Simulation summary

trigonal SnAgSb [P3m1] by GGA-PBEsol → cell volume per atom 24 Å³ per atom
hexagonal Li3Sb [P63/mmc] by optB88-vdW → theoretical energy gap 0.6 eV [experiment: band gap 1.0 eV (hexagonal, n-type photocathode)]
cubic ordered HgS₀.₂₅Te₀.₇₅ [P4̄3m], +1.5% biaxial strain in (001), no Poisson relaxation by GGA-PBEsol → theoretical energy gap 0.0 eV
monoclinic Nb₂TaHfS₈ [C2/m], (100)-plane biaxial strain: +3% by r²SCAN+D3(BJ) → distance from S to its farthest first-shell neighbor 2.584 Å, out-of-plane strain ε⊥ for the (100) orientation -1.459 %
orthorhombic NiZr₃Ge₂Si₂ [Pmm2] by r²SCAN → theoretical energy gap 0.0 eV
Fe7Ni5 [Pmm2] by r²SCAN → magnetic moment per atom 1.9 Bohr magnetons per atom
Si6CSn4Ge [P1], -1.5% biaxial strain in the (010) plane by LDA → cell volume per atom 21 Å³ per atom
rhombohedral CaPb₂B₆O₁₂ [R3̄], (0001)-plane biaxial strain: -1.5% by MS-PBEl → orientationally averaged effective hole mass (harmonic average) 1.551 m_0
Ag6Si [R-3m] by r²SCAN+rVV10 → formation energy per atom 0.1 eV atom⁻¹
K4Au4SnSi [C2] by PET-MAD-S 1.6 (machine-learned potential) (remark: without LO-TO splitting) → top zone-centre optical mode 283 cm^-1
orthorhombic ScHTeSe [Cmc2₁] by AK13 (remark: doubtful) → orientationally averaged effective hole mass (harmonic average) 0.453 m_0
monoclinic BiAgCa₂Se₄ [P2/m] by SCAN → theoretical energy gap 1.0 eV
MnPt2Co3 [C2/m], -0.75% uniaxial strain along [010] by PET-OMat-S (machine-learned potential) → cell volume per atom 12 Å³ per atom
tetragonal CdBa₂O₃ [I4/mmm], fixed Sr₂CdO₃ cell by TASK (remark: doubtful) → orientationally averaged effective hole mass (harmonic average) 0.878 m_0
MnGeSe4 [C2/m], spins alternating (001) planes by r²SCAN+rVV10 → density of electronic states g(E) within roughly 0.4 eV on either side of the Fermi level 0.238 states/eV per atom, largest atomic spin magnetic moment 3.282 μB, energy relative to the FM-initialized state 23.77 meV per Mn atom
tetragonal In₂K₃Br₅ [I4/mmm], -3.6% biaxial strain in (100), no Poisson relaxation by GGA-PBEsol → orientationally averaged effective hole mass (harmonic average) 0.330 m_0, energy difference ΔE with respect to the unstrained lattice 13.20 meV per atom, mean in-plane stress σ∥ (positive = tensile) -1.797 GPa
trigonal SrSbAsO₆ [P3̄1m] by GGA-PBEsol → total (electronic + ionic) dielectric constant 10
hexagonal GaU [P6̄m2] by GGA-PBEsol → formation energy per atom -0.1 eV atom⁻¹
LaAu2Li2 [I4/mmm], +1.6% biaxial strain in the (001) plane by WC → density of electronic states g(E) within roughly 0.2 eV on either side of the Fermi level 0.487 states/eV per atom
tetragonal lithium oxide [P4₂/mnm] by r²SCAN → theoretical direct band gap 4.220 eV
tetragonal Ag₂MgSiSe₄ [I4̄2m] by GGA-PBEsol → formation energy per atom -0.5 eV atom⁻¹
cubic GaPdTa₆ [Pm3̄] by LDA (remark: doubtful: it includes the strain energy of another functional's geometry) → formation energy per atom -0.1 eV atom⁻¹
FeB-type zirconium monogermanide, at 2 GPa by LDA → theoretical energy gap 0.0 eV [experiment: ZrGe (Pnma) at ambient pressure: band gap 0 eV (metallic, no gap)]
tetragonal Ga₅IrFe₄ [P4/mmm] by MS-PBEl → theoretical energy gap 0.0 eV